Simulation summary

spin-polarised G0W0 from r2SCAN+U run on LiNiMnO₄ (space group Imma, orthorhombic), start: r²SCAN+U finished: margin from the conduction edge up to the lowest empty d level by G0W0 from r2SCAN+U = 0.00 eV